Computed values

monoclinic Bi₃SeS₃ in P2₁/m
functional: HSE06 + spin-orbit coupling
undoped conductivity over relaxation time (third, 300 K): 53 ×10¹⁸ per Ω m s
undoped conductivity over relaxation time (third, 600 K): 49 ×10¹⁸ per Ω m s
undoped conductivity over relaxation time (third, 900 K): 46 ×10¹⁸ per Ω m s